At the r2SCAN meta-GGA level, an added Pb atom in a-Al<sub>2</sub>O<sub>3</sub> (total cell charge +3, mean over cells of the lowest-energy site) (remark: a learned potential made the glass; charge or spin leaves the guest in some cells) shows a Bader charge of Pb of 1.54 e and a net spin moment of 1 μB.
At the r2SCAN meta-GGA level, Pb substituting for Ru at the I1 intrinsic stacking fault on (0001) in Ru [P6<sub>3</sub>/mmc, #194] shows a Bader charge of Pb (on the site nearest the fault plane) of 0.31 e, a distance from Pb to its nearest atom (on the site nearest the fault plane) of 2.758 Å, a Bader charge of Pb (far from the fault) of 0.34 e, a distance from Pb to its nearest atom (far from the fault) of 2.736 Å and a relaxation volume (far from the fault) of 8.3 Å³.
At the r2SCAN+rVV10 level, one Pb atom on an ideal, vacancy-free hexagonal bilayer SiO<sub>2</sub> film (free-standing) (adsorbed state, relaxed) shows a Bader charge of Pb of 0.03 e, a Hirshfeld moment of Pb of 1.83 μB, a net spin moment of 2 μB and a shortest Pb-O distance of 2.80 Å.
At the r2SCAN meta-GGA level, substitutional Pb on the W site at the maximum of the generalized stacking fault energy (GSFE) curve for 1/2[1-11] slip on the (110) plane in W [Im-3m, #229] shows a Bader charge of Pb (on the site nearest the fault plane) of -0.28 e, a distance from Pb to its nearest atom (on the site nearest the fault plane) of 2.806 Å, a Bader charge of Pb (far from the fault) of -0.26 e, a distance from Pb to its nearest atom (far from the fault) of 2.824 Å and a relaxation volume (far from the fault) of 5.8 Å³.
At the r2SCAN meta-GGA level, an interstitial Pb atom in porous organosilicate glass (SiCOH) with two methyls per three Si atoms (total cell charge 0, mean over cells of the lowest-energy site) (remark: the glass is a bond-switching model) shows a Bader charge of Pb of 0.86 e and a net spin moment of 0 μB.
At the r2SCAN (VASP) level, Pb_Si at the (111) intrinsic stacking fault in SiC [F-43m, #216] (charge state 0) shows a Bader charge of Pb (on the site nearest the fault plane) of 1.1 e, a shortest Pb-C distance (on the site nearest the fault plane) of 2.149 Å, a displacement of Pb off its site (on the site nearest the fault plane) of 0.03 Å, a Bader charge of Pb (far from the fault) of 1.1 e, a shortest Pb-C distance (far from the fault) of 2.149 Å and a displacement of Pb off its site (far from the fault) of 0.00 Å.
According to r2SCAN+rVV10, one Pb atom on free-standing graphene with a divacancy whose 4 rim atoms are replaced by N (where it lands) has a Bader charge of Pb of 1.24 e, a Hirshfeld moment of Pb of 0.00 μB, a net spin moment of 0 μB and a shortest Pb-N distance of 2.34 Å.
According to r2SCAN+rVV10, one Pb atom on free-standing monolayer 1H-MoSe2 with one Se vacancy in the upper face (where it lands from below) has a Bader charge of Pb of 0.61 e, a Hirshfeld moment of Pb of 0.72 μB, a net spin moment of 0 μB and a shortest Pb-Se distance of 2.83 Å.
According to r2SCAN (VASP), Pb on Al's site at the coherent twin boundary on (111) in Al [Fm-3m] has a Bader charge of Pb (on the site nearest the fault plane) of -1.0 e, a shortest Pb-Al distance (on the site nearest the fault plane) of 2.924 Å, a displacement of Pb off its site (on the site nearest the fault plane) of 0.00 Å, a Bader charge of Pb (far from the fault) of -1.0 e, a shortest Pb-Al distance (far from the fault) of 2.924 Å and a displacement of Pb off its site (far from the fault) of 0.00 Å.
According to r2SCAN+rVV10, one Pb atom on free-standing monolayer 1H-MoS2 with one S vacancy in the upper face (where it lands from above) has a Bader charge of Pb of 0.59 e, a Hirshfeld moment of Pb of 0.21 μB, a net spin moment of 2 μB and a shortest Pb-Mo distance of 3.07 Å.
According to r2SCAN meta-GGA, Pb on Hf's site in monoclinic HfO2 [P21/c] (charge -2, atom: Pb with 7 O at 2.25 to 2.55 Å, part of the defect) has a Bader charge of Pb (ground state) of 1.43 e.